First-principles data

polar orthorhombic (Pca21) HfO2 with La on 6.25% of the cation sites and compensating vacancies on 1.56% of the O sites, (001) film at -1% biaxial strain, one quasi-random Hf30La2O63 cell, uniform polarization reversal through the tetragonal structure; r²SCAN+rVV10 (remark: the tetragonal structure is distorted); average anion displacement relative to the cations 0.535 Å; path-averaged effective charge of an anion -1.99 e
polar orthorhombic (Pca21) Hf0.5Zr0.5O2 with Sr on 6.25% of the cation sites and W on 6.25% of the cation sites, fully relaxed at zero stress, one Hf14Zr14Sr2W2O64 special quasirandom structure, uniform switching path that exchanges the polar and spacer layers; r²SCAN+rVV10; average anion displacement relative to the cations 0.562 Å; path-averaged effective charge of an anion -1.98 e
polar orthorhombic (Pca21) HfO2 with Ca on 6.25% of the cation sites and compensating vacancies on 3.12% of the O sites, (001) film at 0% biaxial strain, one quasi-random Hf30Ca2O62 cell, uniform polarization reversal with the polar and spacer layers swapping roles; r²SCAN+rVV10; average anion displacement relative to the cations 0.517 Å; path-averaged effective charge of an anion -1.96 e
polar Pca2₁ Hf0.25Zr0.75O2 containing Sc on 6.25% of cation sites together with compensating O-site vacancies on 1.56% of O sites, fully relaxed at zero stress, one Zr23Hf7Sc2O63 special quasirandom structure, uniform switching path that exchanges the polar and spacer layers; r²SCAN+rVV10; average anion displacement relative to the cations 0.539 Å; path-averaged effective charge of an anion -1.96 e
polar Pca2₁ phase of Hf0.25Zr0.75O2 with 3.12 cat.% Si, fully relaxed at zero stress, one Zr24Hf7SiO64 special quasirandom structure, uniform switching path that exchanges the polar and spacer layers; r²SCAN+rVV10; average anion displacement relative to the cations 0.516 Å; path-averaged effective charge of an anion -1.95 e
wurtzite AlN with Be on 8.33% of the cation sites and Ge on 8.33% of the cation sites, stress-free, one quasi-random Al40Be4Ge4N48 cell, uniform polarization reversal through the layered hexagonal structure; r²SCAN+rVV10; average anion displacement relative to the cations 1.174 Å; path-averaged effective charge of an anion -2.98 e
polar orthorhombic (Pca21) HfO2 with Si on 3.12% of the cation sites and Ce on 3.12% of the cation sites, fully relaxed at zero stress, one Hf30SiCeO64 special quasirandom structure, uniform switching path that exchanges the polar and spacer layers; r²SCAN+rVV10; average anion displacement relative to the cations 0.515 Å; path-averaged effective charge of an anion -1.93 e
polar orthorhombic (Pca21) ZrO2 with Ca on 6.25% of the cation sites and Ta on 12.5% of the cation sites, stress-free, one quasi-random Zr26Ta4Ca2O64 cell, uniform polarization reversal with the polar and spacer layers swapping roles; r²SCAN+rVV10; average anion displacement relative to the cations 0.552 Å; path-averaged effective charge of an anion -1.98 e